DFT results

When one He atom in amorphous SiO2 (at one cell's lowest site, centred 3.03 Å from the nearest atom of the undisturbed glass, closest contact He to O 3.04 Å) is calculated with r²SCAN+rVV10 (remark: not checked against measurements; a learned potential made the glass), the energy of solution from the gas phase (negative if energetically favourable) is -0.04 eV and the ZPE correction to the solution energy is 0.01 eV. We ran rev-vdW-DF2//r²SCAN+rVV10 on an initially bare amorphous InGaZnO4 slab with 1.7 O/nm² removed and 2 Br added in place of each (1.16 nm² cell) (remark: one patch of a glass that a learned potential made) and found that its vacuum level offset between the modified and unmodified surfaces (modified minus unmodified), referenced to the bulk-like region of the slab is 0.20 eV. When gaseous tBuBr (name: tert-butyl bromide) is calculated with B2GP-PLYP-D3(BJ)//ωB97X-D3(BJ) (remark: not checked against measurements; spin-contaminated), the anion VDE (anion is a weakly bound complex of fragments) is 3.11 eV. When AlMe3 adsorbed on hydroxylated MgO(111), with 13.1 bridging OH per nm² (coverage 1.09 per nm², intact) is calculated with r²SCAN+rVV10, the shortest bond from adsorbate Al to surface O is 1.90 Å and the largest change in Al-C bond length on adsorption is 0.047 Å. We ran r²SCAN+rVV10 on a freestanding (001)-oriented HfO2 thin film 12 cation layers thick, cut from the ferroelectric orthorhombic Pca2_1 phase (polar axis c, 1×2 cell, with 1 × (O²⁻ added on the positive face and O²⁻ taken off on the negative face) per 52 Å² cell) (remark: not checked against measurements) and found that its cation sublattice layer spacing L7–L8 (L1 at the positive face of the polarization P) is 2.518 Å, its cation sublattice layer spacing L8–L9 (L1 at the positive face of the polarization P) is 2.518 Å, its cation sublattice layer spacing L9–L10 (L1 at the positive face of the polarization P) is 2.519 Å, its cation sublattice layer spacing L10–L11 (L1 at the positive face of the polarization P) is 2.532 Å and its cation sublattice layer spacing L11–L12 (L1 at the positive face of the polarization P) is 2.701 Å. We ran ωB97M-V//ωB97X-D3(BJ) on gaseous MoF5(NCO) (name: pentafluoro(isocyanato)molybdenum) (remark: not checked against measurements; far from the other functionals; a structure keeps a stray imaginary mode) and found that its vertical photodetachment energy of the anion is 4.87 eV. We ran r²SCAN+rVV10 on HfO2 (Pbcn, SG 60) with barium at 3.12% of cation sites, charge neutrality being kept by oxygen vacancies at 1.56% of oxygen sites (clamped to the polar phase's (001) plane at -2% biaxial strain, in its own lowest orientation, one quasi-random Hf31BaO63 cell) and found that its unit-cell volume per cation site is 36.22 Å3 and its average in-plane normal stress, (σ_1 + σ_2)/2, tension positive is -2.8 GPa. When the gas-phase dissociative ionization e⁻ + SeH(NHMe) → SeH + NHMe⁺ (rearranged) + 2 e⁻ is calculated with r²SCAN-D4//ωB97X-D3(BJ) (remark: not checked against measurements), the E_th (thermochemical, 0 K) is 8.21 eV. When a single gas-phase pair of neutral Al and Ir atoms (lowest electronic state found, relative to the separate atoms) is calculated with scalar-relativistic ωB97M-V (remark: not checked against measurements; lacks spin-orbit coupling, which matters here), the pair interaction energy at an interatomic distance of 0.9 Å is 180.1 eV, the pair interaction energy at an interatomic distance of 1 Å is 112.5 eV, the pair interaction energy at an interatomic distance of 1.1 Å is 70.46 eV, the pair interaction energy at an interatomic distance of 1.2 Å is 43.82 eV, the pair interaction energy at an interatomic distance of 1.3 Å is 26.84 eV and the pair interaction energy at an interatomic distance of 1.4 Å is 15.94 eV. When W(OH) → W + OH (gas phase) is calculated with PBE0-D3(BJ)//ωB97X-D3(BJ) (remark: not checked against measurements; includes a large, rough spin-orbit shift; a ground state's spin is unsure), the bond dissociation energy at 0 K is 4.08 eV. When the gas-phase dissociation Ni(NMe2)2⁺ → Ni(NMe2) + NMe2⁺ is calculated with ωB97M-V//ωB97X-D3(BJ) (remark: not checked against measurements; a ground state's spin is unsure; spin-contaminated; the ion is taken intact, though it has a lower isomer), the ΔE of dissociation at 0 K is 4.86 eV. We ran CCSD(T)//PBE0-D3(BJ) on the gas-phase reaction CCl4 → CCl3 + Cl and found that its bond dissociation enthalpy at 298 K is 281.4 kJ mol⁻¹. When the gas-phase reaction AlMe2Br → AlMeBr + Me is calculated with CCSD(T)//PBE0-D3(BJ) (remark: not checked against measurements), the bond dissociation enthalpy at 298 K is 342.9 kJ mol⁻¹. We ran optB88-vdW//r²SCAN+rVV10 on an inhibitor layer of 1,3-dimethylimidazol-2-ylidene (bound by IMe → C5H7N2* + ½ H2) on clean Cu(111) (1.48 nm² cell) (remark: r2SCAN+rVV10 missed its lab check on layers' densities and losses) and found that its maximum coverage before sites run out or added molecules gain over 0.8 eV less than the first is 3.4 molecules per nm². When an H on metal at an O vacancy holding two H (charge +2) in amorphous 2:1:1 indium-gallium-zinc oxide is calculated with HSE06 on r²SCAN geometries (remark: such values missed their lab check, which had only other elements; a learned potential made the glass; some sites include a lasting rearrangement of the glass), the absolute ²H quadrupole coupling constant C_Q, averaged over 7 sites is 0.053 MHz, the min abs(C_Q) for ²H over 7 sites is 0.028 MHz, the highest absolute value of C_Q(²H) across 7 sites is 0.087 MHz and the 1σ width of the distribution of ²H quadrupolar coupling (C_Q) magnitudes over 7 sites is 0.025 MHz. We ran HSE06 on r²SCAN+rVV10 geometries on a 180° domain wall on the (010) plane of Pca2_1 Hf0.750Zr0.250O2 (with the tetragonal pattern kept and the polar layers in register, one random arrangement of 216 sites) (remark: not checked against measurements) and found that its domain wall energy is 338 mJ/m² and its mean barrier for the wall to move one step, held flat (with oxygen staying in its cation tetrahedron) is 59 mJ/m². When the etch step (*Si)2SiCl2 + Cl(g) → (*Si)SiCl3 + *Si• (Cl• breaking the Si-Si back bond; once the site has reacted with 1 HCl) on Si(111), with one H on each top Si atom (1.15 nm² cell) is calculated with HSE06-D3(BJ)//r²SCAN+rVV10 with a CCSD(T) cluster correction (remark: not checked against measurements; the path was followed in a higher electronic state; without the halogen atom's spin-orbit coupling), the energy of the product relative to the separated reactants is -1.55 eV. We ran HSE06 hybrid DFT on a vacancy of O next to interstitial H in ZrSiO4 (I41/amd) (in its lowest form at each charge) (remark: the supercell may bias an open shell's anisotropy; not checked against measurements) and found that its defect level E(-1/-2) − E_v, hydrostatic strain with ΔV/V₀ = -1.5% is 5.667 eV, its defect level E(-1/-2) − E_v, hydrostatic strain with ΔV/V₀ = +1.5% is 5.498 eV, its (-1/-2) charge transition level above the VBM at -2% biaxial strain in the (001) plane is 5.696 eV, its (-1/-2) charge transition level above the VBM at +2% biaxial strain in the (001) plane is 5.480 eV, its defect level E(-1/-2) − E_v in the most stable orientation, uniaxially stressed along [100] to -1% strain is 5.621 eV and its defect level E(-1/-2) − E_v in the most stable orientation, uniaxially stressed along [100] to +1% strain is 5.576 eV. We ran HSE06 hybrid DFT on wurtzite-structure AlN containing 25 at.% zinc and 25 at.% titanium relative to total cations (stress-free, one quasi-random Al24Zn12Ti12N48 cell, single domain) (remark: the same calculation in r2SCAN+rVV10 missed its lab check) and found that its d33 is 8.8 pm/V, its d31 is -3.4 pm/V, its d15 is -2.0 pm/V and its effective piezoelectric coefficient d33,f of a clamped film along c is 5.69 pm/V. When 1L-NbOI2 (NbOI2-type) (at +2% strain along the metal-oxygen chain axis with the other axis held, relaxed from a polar start) is calculated with DFT (PBEsol) (remark: not checked against measurements), the E_v vs. top-surface vacuum level is -5.242 eV and the conduction-band minimum (CBM) measured from the upper-surface vacuum level is -4.357 eV. When an O atom (bonded to 3 Al at 1.79 to 1.81 Å; 2.8 Å from the defect's centre; 1.5 Å into the amorphous Al2O3 from the interface) at an O vacancy with added N (charge -1; 0.1 Å into the amorphous InGaZnO4 from the interface) in a stack of amorphous Al2O3 on amorphous InGaZnO4 is calculated with PBEsol ΔSCF on HSE06 geometries (remark: atoms' shifts narrowly missed their lab check; one small model of the interface; includes a wider rearrangement of the stack), the O 1s core-level shift relative to the same atom in the defect-free structure is -0.40 eV, the initial-state component of the O 1s CLS vs. the same atom in the defect-free cell is -0.31 eV and the final-state relaxation contribution to the O 1s BE shift vs. the same atom with no defect is -0.09 eV. When the reaction Si-O + HF → Si-F + H-O of one molecule with one Si-O bond in glassy MgSiO3 (at one 1.62 Å bond picked for a low product, with the attacked Si bonded to 4 O, and the leaving O to 1 Si and 2 Mg at angles of 91° and 170° to the bond, before the molecule comes) is calculated with r²SCAN+rVV10 (remark: a learned potential made the glass), the atoms-in-molecules (AIM) charge on the Si undergoing attack is 3.21 e and the partial charge (Bader) on the leaving O is -1.64 e. When a primary knock-on carbon atom in cubic SiC (F-43m) (bonded to 4 Si, 184-atom cell at 0 K, kicked along [0.17 -1 0.01], 48° from pointing at a bonded neighbour, on a line that passes 0.7 Å from the C atom 4.3 Å ahead, one trajectory after a recoil of 20.6 eV) is calculated with r²SCAN molecular dynamics, the E_pot(t = 269.95 fs) − E_pot(perfect crystal) is 14.19 eV. We ran r²SCAN+rVV10 on the etch step (*N)HfF3 + HCl(g) → *NH + HfClF3(g) (HCl breaking the last Hf-N back bond; once the site has reacted with 2 HF; Hf in place of the reacting Si atom; the site also has a dative bond to *NH2) on β-Si3N4(0001) surface with 6.0 NH2 and 6.0 NH groups per nm² (1.50 nm² cell) and found that its N-H distance of the newly formed bond in the product is 1.01 Å. We ran ωB97X-D3(BJ) on gaseous Os(OH) (name: hydroxoosmium) and found that its harmonic vibrational frequency of mode 1 of 3 (ascending order) is 727 cm⁻¹, its harmonic vibrational frequency of mode 2 of 3 (ascending order) is 749 cm⁻¹ and its harmonic vibrational frequency of mode 3 of 3 (ascending order) is 3814 cm⁻¹. We ran RPBE//rev-vdW-DF2 on N(CH3)2 adsorbed on Si-terminated IrSi(011) (axes b < a < c) (remark: the same calculation in rev-vdW-DF2 missed its lab check) and found that its formation energy w.r.t. CH4(g) + NH3(g) + H2(g) is 1.71 eV. We ran DFT (PBEsol) on HfO2 in the polar orthorhombic Pca2_1 structure with Y replacing 6.25% and Sc replacing 6.25% of the cations, charge-balanced by vacancies on 3.12% of the O sites (stress-free, one quasi-random Hf28Y2Sc2O62 cell, uniform polarization reversal with the polar and spacer layers swapping roles) (remark: the same calculation in r2SCAN+rVV10 missed its lab check; real films switch at far lower fields) and found that its E_c,int from the path's maximum slope, forward direction is 9.3 MV/cm and its intrinsic switching field from the maximum slope of the energy path, backward is 7.5 MV/cm. When the gas-phase ion-pair formation e⁻ + ZrMeCl3 → ZrCl3⁺ + CH3⁻ + e⁻ is calculated with CCSD(T)//ωB97X-D3(BJ) (remark: not checked against measurements), the E_th (thermochemical, 0 K) is 10.83 eV. We ran HSE06 on r²SCAN geometries on a Zn atom (bonded to 4 O; 3.20 Å from the defect) at an O vacancy (charge +2; the missing O was bonded to 1 In and 3 Zn; nearest metals In at 2.0 Å, Zn at 2.4 Å, Zn at 2.4 Å, Zn at 2.5 Å and Zn at 3.1 Å) in amorphous In-Ga-Zn oxide (In:Ga:Zn = 1:1:4) (remark: such values missed their lab check; a learned potential made the glass) and found that its QCC C_Q for Zn-67 is 32.4 MHz. We ran DFT-LDA on polar orthorhombic Hf0.5Zr0.5O2 with Ce substituting for 12.5% of the cations ((111) film at 0% biaxial strain, one quasi-random Hf14Zr14Ce4O64 cell) (remark: not checked against measurements) and found that its ⟨ε^S⟩, static relative permittivity is 25.7, its clamped out-of-plane dielectric constant of the film (static) is 25.5, its direction-averaged optical permittivity is 5.66, its clamped static relative permittivity along a (long axis) is 22.2, its strain-clamped static dielectric constant ε_bb is 27.3 and its clamped static relative permittivity along the polar axis c is 27.5. When gaseous Pd(OAc)⁺ (singlet, cation of: (acetato)palladium) is calculated with ωB97M-V//ωB97X-D3(BJ), the electronic energy difference (triplet minus singlet) is 0.45 eV. When the gas-phase EI fragmentation pathway AsCl2(SH) + e⁻ → [AsCl2]⁺ + SH + 2e⁻ is calculated with PBE0-D3(BJ)//ωB97X-D3(BJ) (remark: not checked against measurements), the E_th (thermochemical, 0 K) is 11.16 eV.